First-principles data

[HSE06] diamond-cubic Ge in Fd-3m, interstitial C: distance from the C atom to its nearest neighbour, Ge (charge +1) = 1.87 Å, distance from the C atom to its nearest neighbour, Ge (charge 0) = 1.86 Å, distance from the C atom to its nearest neighbour, Ge (charge -1) = 1.90 Å